{"compound": "the gas-phase dissociative ionization e⁻ + PhNMe2 → Ph⁺ + NMe2 + 2 e⁻", "system": "parent molecule: N,N-dimethylaniline", "method": "CCSD(T)//ωB97X-D3(BJ)", "thermochemical threshold energy at 0 K [eV]": 12.24}
{"compound": "Zn2SnO4 (P4122) with Cl on 3.12% of the O sites (1.5×10²¹ cm⁻³)", "system": "periodic array of neutral dopants, site beside 3 Zn and 1 Sn, at the undoped r2SCAN lattice, site symmetry 1, no spin-orbit coupling", "method": "HSE06 on r²SCAN geometries", "remark": "not checked against measurements", "Fermi level above the conduction band edge [eV]": 1.418}
{"compound": "alpha-Al2O3", "system": "interstitial Co (Co_i), charge -1, atom: Co with 3 O at 1.83 to 2.24 Å and 4 Al at 2.07 to 2.32 Å, part of the defect", "method": "HSE06 ΔSCF on r²SCAN geometries", "remark": "such values missed their lab check, which had only other elements", "core-level Co 2p binding-energy shift (relative to Co on Al's site at charge 0) [eV]": -9.27}
{"compound": "Si-O bond scission in Si(CH3)(OH)2-OSi(OH)3 (low-k SiCOH cluster model) by aqueous HF2⁻ in the presence of NH4⁺", "system": "associative route in 1 M pre-associated etchant with 3 extra explicit solvent waters", "method": "ωB97M-V/C-PCM//B3LYP-D4", "remark": "this method missed its lab check", "Gibbs energy barrier at 25 °C (largest rise from the reactants or any minimum reached first) [kJ/mol]": 61.0, "log10 of the Eyring rate per bond in s⁻¹ (25 °C, 1 mol/L of preassociated etchant)": 2.1}
{"compound": "clean Si(111)-(2×2) adatom reconstruction", "system": "reaction GeH3SiH3(g) → GeH2SiH3* + H* (dissociative adsorption; GeH2SiH3 goes to the Si adatom and H to the Si rest atom) at an adatom and the nearest rest atom (bare Si and bare Si), slab model with a 1.54 nm² lateral cell", "method": "rev-vdW-DF2//r²SCAN+rVV10", "remark": "not checked against measurements", "adsorption energy before reaction (negative if bound) [eV]": -0.38, "reaction energy (from the separated reactants to the product) [eV]": -1.94}
{"compound": "oxidation of the Si-C linkage of Si(OH)F2-CH2SiH3 (a SiC or SiCO cluster model) by H2O2 and F⁻ anion in aqueous solution", "system": "3 extra explicit water molecules, etchant 1 M with components pre-complexed, non-lowest alternative, multi-step oxidation", "method": "ωB97M-V/C-PCM//B3LYP-D4", "remark": "this method missed its lab check; probably too high, as this functional overestimates saddles with a long O-O bond", "Gibbs energy barrier at 25 °C (largest rise from the reactants or any minimum reached first) [kJ/mol]": 126.7}
{"compound": "layered perovskite Sr5Ti4O13 (Ruddlesden-Popper type) with Pb occupying 4 of the Sr sites in every 2 formula units", "system": "lowest-energy arrangement found, stress-free, space group P-1, axes of the ideal Ruddlesden-Popper cell with a ≤ b", "method": "PBEsol on r²SCAN+rVV10 geometries", "remark": "this method missed its lab check", "optical permittivity along a": 6.74, "optical permittivity along b": 6.24, "optical permittivity along c": 6.60}
{"compound": "zinc-blende ZnS", "system": "substitutional Mn on the Zn site (Mn_Zn), chemical potentials referenced to the elemental phases", "method": "HSE06", "remark": "a hybrid suits this metal reservoir poorly; not checked against measurements", "formation energy with Fermi level in mid gap [eV]": -0.84, "most stable charge with Fermi level in mid gap [e]": 0.00, "formation energy with Fermi level at valence band top (charge 0) [eV]": -0.84}
{"compound": "Ru(dmbd)(CO)3 adsorbed on Ru(10-15) precovered with 5.9 O per nm²", "system": "1.69 nm² cell, dmbd: 2,3-dimethylbutadiene", "method": "optB88-vdW//rev-vdW-DF2", "remark": "the same calculation in rev-vdW-DF2 missed its lab check on clean surfaces; it may split as it lands; the search may have missed a lower arrangement of the layer; it binds differently on the clean surface", "change in adsorption energy from the clean surface (positive if weaker) [eV]": 1.54}
{"compound": "Al-O hydrolysis step in acidic wet etching of Al2O3 (modeled by the AlF2(H2O)-OAl(OH)2(H2O) cluster) with aqueous H3O⁺", "system": "reactants plus 3 explicit H2O, etchant conc. 1 M, hydrolysis route", "method": "ωB97M-V/C-PCM//B3LYP-D4", "remark": "this method missed its lab check; the change with temperature is unreliable; the metal has fewer neighbors than in many solids, so may react far more easily than its film; the metal may hold too few waters; ωB97M-V's barriers on metals are below measured ones; forms with a further bridge, which can be much lower, were left out", "log10 of the Eyring rate per bond in s⁻¹ (80 °C, 1 mol/L of etchant)": 6.8, "log10 of the Eyring rate per bond in s⁻¹ (160 °C, 1 mol/L of etchant)": 8.0}
{"compound": "a-GaZnO (Ga:Zn = 5:1)", "system": "Ga atom (bonded to 4 O at 1.81 to 1.86 Å) (the higher in coupling of 2 such), defect-free, melt-quenched sample 4", "method": "HSE06 on r²SCAN geometries", "remark": "such values missed their lab check; a learned potential made the glass", "quadrupole coupling C_Q of ⁷¹Ga [MHz]": -19.9}
{"compound": "ZrHfO4", "space_group": "Pc, #7", "system": "Al-Ta pair (Al_Hf–Ta_Hf), chemically ordered alloy, most stable configuration at every charge state", "method": "DD-r²SCAN", "remark": "not checked against measurements", "relaxation volume (charge -1, Fermi level at the valence band top) [Å³]": -3.5, "relaxation volume (charge -1, Fermi level at the conduction band bottom) [Å³]": -5.6}
{"compound": "reaction RhO(MeCp)* → RhO* + (MeCp)* on Rh(100)", "method": "RPBE//rev-vdW-DF2", "remark": "this method puts whole depositions too far uphill; a bond is so stretched that an adsorbate may be little more than its pieces", "reaction energy (each species adsorbed separately) [eV]": -0.23}
{"compound": "amorphous InGaZnO4 capped with amorphous SiO2", "system": "added F atom (bonded to 1 Ga at 1.97 Å, 1 Zn at 2.14 Å and 1 In at 2.21 Å; 3.0 Å into the amorphous InGaZnO4 from the interface) at an O vacancy with added H and F (charge +2; 2.9 Å into the amorphous InGaZnO4 from the interface) in a stack", "method": "HSE06", "remark": "one small model of the interface; includes a wider rearrangement of the stack", "intrinsic-atomic-orbital (IAO) charge of F (ground state) [e]": -0.55}
{"compound": "a-InZnO (In:Zn = 1:1)", "system": "O atom (bonded to 2 In and 2 Zn; 3.71 Å from the defect) at interstitial H (charge +1; as a hydroxyl; nearest metals In at 2.4 Å, Zn at 2.4 Å, In at 2.7 Å, Zn at 2.7 Å and In at 2.7 Å)", "method": "HSE06 on r²SCAN geometries", "remark": "such values missed their lab check; a learned potential made the glass", "quadrupole coupling C_Q of ¹⁷O [MHz]": -3.79}
{"compound": "SiHI2* → SiI2* + H* on Ru/Si-terminated RuSi(110) (CsCl-type) with 10.3 Si per nm² already adsorbed", "system": "slab area 0.97 × 10⁻¹⁴ cm² per cell", "method": "optB88-vdW//rev-vdW-DF2", "remark": "the same calculation in rev-vdW-DF2 missed its lab check on clean surfaces' barriers; the saddle has no imaginary mode on a rigid slab; the barrier may be too low, as DFT didn't follow the whole path", "activation barrier from the adsorbed reactant [eV]": 0.66, "reverse activation barrier from the separately adsorbed products [eV]": 1.30, "energy of the transition state less that on the clean surface, both relative to the gas [eV]": 0.72}
{"compound": "gas-phase ligand-exchange reaction Mo(CH3)F5 + Al(CH3)3 → Mo(CH3)2F4 + Al(CH3)2F", "method": "PW6B95-D3(BJ)//ωB97X-D3(BJ)", "remark": "not checked against measurements", "reaction enthalpy at 298 K [kJ/mol]": -111.5}
{"compound": "(110) slab in vacuum with 10 cation layers cleaved from bulk rock-salt AlN (space group Fm-3m)", "system": "2×2 in-plane cell, uptake of 5 H2O per face per 46 Å²", "method": "r²SCAN on r²SCAN+rVV10 geometries", "remark": "not checked against measurements; some molecules are loosely bound and turn easily; sensitive to the arrangement of H", "magnitude of the difference between its faces' vacuum levels [eV]": 0.00}
{"compound": "Ni(iPr-dad)2 adsorbed on Ni(111)", "system": "iPr-dad: 1,4-diisopropyl-1,4-diazabutadiene", "method": "detailed balance with unit sticking on optB88-vdW//rev-vdW-DF2", "remark": "the same calculation in rev-vdW-DF2 missed its lab check on binding energies", "log10 of the desorption rate constant in s⁻¹ (200 °C)": -10.5, "log10 of the desorption rate constant in s⁻¹ (300 °C)": -4.8, "log10 of the desorption rate constant in s⁻¹ (400 °C)": -0.8}
{"compound": "reaction of Si(OH)3-PH2 (a cluster model of phosphorus-doped silicon) with water in aqueous solution that cleaves the Si-P bond", "system": "associative route in pure H₂O, 3 explicit waters in addition to the reactants", "method": "PBE0-D3(BJ)/SMD//B3LYP-D4", "remark": "this method missed its lab check", "Gibbs energy of the reactant complex relative to the separated reactants (25 °C) [kJ/mol]": 6.4, "Gibbs energy of the first transition state relative to the separated reactants (Si-O forms, 25 °C) [kJ/mol]": 60.0, "Gibbs energy of the first intermediate relative to the separated reactants (adduct, 25 °C) [kJ/mol]": 53.6, "Gibbs energy of the second transition state relative to the separated reactants (Si-P breaks and H transfer, 25 °C) [kJ/mol]": 83.0, "Gibbs energy of the second intermediate relative to the separated reactants (with the bond broken and a new group on the center, 25 °C) [kJ/mol]": 51.3, "Gibbs energy of the third transition state relative to the separated reactants (H transfer, 25 °C) [kJ/mol]": 61.6}
{"compound": "HfSiO4", "space_group": "I4_1/amd, #141", "system": "substitutional Y on the Hf site (Y_Hf), μ_tot(q = 0) = 1 μB, μ_tot(q = -1) = 0 μB", "method": "HISS", "remark": "the carrier changes its orbital on the way; from an extrapolated curve; such barriers missed their lab check, and real ones can be far lower", "classical capture barrier from the configuration-coordinate curves (hole capture at charge -1) [eV]": 0.11, "Marcus capture barrier (hole capture at charge -1) [eV]": 0.13}
{"compound": "gas-phase ligand-exchange reaction WH3Br2 + AlH3 → WH4Br + AlH2Br", "method": "collision-limit rate theory on ωB97M-V//ωB97X-D3(BJ)", "remark": "not checked against measurements; no saddle was found, and the real rate may be far lower; the pair may be trapped as a complex; strong spin-orbit coupling is left out", "log10 of an upper bound on the rate constant in cm³ molecule⁻¹ s⁻¹ (100 °C, high-pressure limit)": -9.4, "log10 of an upper bound on the rate constant in cm³ molecule⁻¹ s⁻¹ (200 °C, high-pressure limit)": -9.3, "log10 of an upper bound on the rate constant in cm³ molecule⁻¹ s⁻¹ (300 °C, high-pressure limit)": -9.3, "log10 of an upper bound on the rate constant in cm³ molecule⁻¹ s⁻¹ (400 °C, high-pressure limit)": -9.3}
{"compound": "reaction Ir(Me-amd)(CO)2* → Ir(CO)2* + Me-amd* on Ir(111) precovered with 23.0 B per nm²", "system": "1.61 nm² cell, Me-amd: N,N'-dimethylacetamidinate", "method": "rev-vdW-DF2", "remark": "the layer has a lower arrangement that the search missed; the barrier may be far too high, as the path may not begin at the reactant's lowest pose; the search may have missed a lower arrangement of the layer; DFT didn't follow the whole path", "Ir-N distance in the transition state (breaking bond) [Å]": 2.19, "magnitude of the transition state's imaginary frequency (rigid slab) [cm-1]": 65, "net Bader charge on the adsorbate in the transition state [e]": -0.14, "zero-point correction to the forward barrier [eV]": -0.06}
{"compound": "Ta4N5", "space_group": "I4/m, #87", "system": "substitutional La on the Ta site (La_Ta)", "method": "r²SCAN", "remark": "not checked against measurements", "solution energy (against bulk La and bulk Ta) [eV]": 2.47}
{"compound": "gaseous nacnac", "system": "name: the neutral radical of the N,N'-dimethyl-2,4-pentanediiminato ligand", "method": "CCSD(T)//ωB97X-D3(BJ)", "adiabatic electron affinity [eV]": 1.76}
{"compound": "free-standing β-Ga2O3 (001) slab (C2/m phase) with 6 cation layers", "system": "indices based on a 12.2 × 3.0 × 5.8 Å unit cell, -2% in-plane biaxial strain, no adsorbates", "method": "one-shot HSE06 on r²SCAN+rVV10 orbitals and geometries", "remark": "this method missed its lab check; the k-mesh can miss a band edge", "ionisation energy (from the bulk band edge, mean of both faces) [eV]": 10.68}
{"compound": "BN", "space_group": "P6_3mc, #186", "system": "B4 structure, tensile axis ∥ [2-1-10], uniaxial stress state", "method": "PBEsol", "true tensile stress (at 1% tensile strain) [GPa]": 8.96, "true tensile stress (at 2.5% tensile strain) [GPa]": 21.4, "true tensile stress (at 5% tensile strain) [GPa]": 39.6, "true tensile stress (at 7.5% tensile strain) [GPa]": 54.9, "true tensile stress (at 10% tensile strain) [GPa]": 67.3, "true tensile stress (at 12.5% tensile strain) [GPa]": 77.4}
{"compound": "Zr-O bond-breaking reaction in wet etching of Zr silicate by aqueous HCl (cluster model Zr(OSiH3)2(OH)-OSiH3)", "system": "3 extra explicit H2O, [preassociated etchant] = 1 M, via initial coordination of the entering group to the metal", "method": "LC-ωPBE-D3(BJ)/SMD//B3LYP-D4", "remark": "this method missed its lab check; includes the metal's uptake of water; the metal may hold too few waters; forms with a further bridge, which can be much lower, were left out", "Gibbs energy of the reactant complex relative to the separated reactants (25 °C) [kJ/mol]": -67.6, "Gibbs energy of the first transition state relative to the separated reactants (Zr-Cl forms, 25 °C) [kJ/mol]": -26.5, "Gibbs energy of the first intermediate relative to the separated reactants (with the bond whole and a new group other than water on the metal, 25 °C) [kJ/mol]": -67.9, "Gibbs energy of the second transition state relative to the separated reactants (3 H transfers, 25 °C) [kJ/mol]": -21.6, "Gibbs energy of the second intermediate relative to the separated reactants (with the bond whole and a new group other than water on the metal, 25 °C) [kJ/mol]": -36.8, "Gibbs energy of the third transition state relative to the separated reactants (Zr-O breaks, 25 °C) [kJ/mol]": -10.8}
{"compound": "GaSb", "system": "substitutional H on the Sb site (H_Sb), uncharged, H shifted off its lattice site, akin to an interstitial next to a vacancy, 1E20 defects per cm³", "method": "PBEsol (partly with r²SCAN force constants) + T-matrix and Boltzmann transport", "remark": "the same calculation in r2SCAN missed its lab check; from a small supercell, whose images affect the defect strongly; the host's gap nearly or wholly closes in this functional; rough, as an atom is too loosely held to be harmonic", "reduction of the lattice thermal conductivity at 300 K [%]": 77, "added thermal resistivity at 300 K [m K/kW]": 110}
{"compound": "bare a-HfO2", "system": "recoil ejection of Hf from the surface, Hf recoil perpendicular to and away from the surface, site 1.85 Å below the outermost atom, 5 Hf–O surface bonds, cell area 1.19 nm², 0 K", "method": "RPBE on r²SCAN geometries", "remark": "not checked against measurements; a learned potential made the glass", "frozen-atom removal energy (to take neutral Hf far away with every atom frozen) [eV]": 21.24}
{"compound": "S diffusion along the coincidence interface of Ir(111) with N-terminated WC-type TaN(0001)", "system": "matched at 16:13 surface cells, rotated by 13.9°, TaN strained by 2.7% and 2.7%", "method": "PBEsol", "remark": "the same calculation in r2SCAN missed its lab check; an idealized interface", "energy of the substitutional S above the most stable state of S there [eV]": 0.01, "energy of the pair of substitutional S and a vacancy on Ir sites above the most stable state of S there [eV]": 0.95, "energy of the S interstitial or interstitialcy above the most stable state of S there [eV]": 0.00}
{"compound": "parallel MgBr2/HfSe2 bilayer (MgBr2 on top) in AbC CaB stacking", "system": "stacking listed bottom to top, anions in uppercase, layers strained to a common in-plane lattice constant", "method": "HSE06-D3(BJ) on r²SCAN+rVV10 geometries", "remark": "not checked against measurements; sensitive to the layer spacing, which this method didn't relax", "energy relative to AbC AbC stacking [meV per unit cell]": 92.45}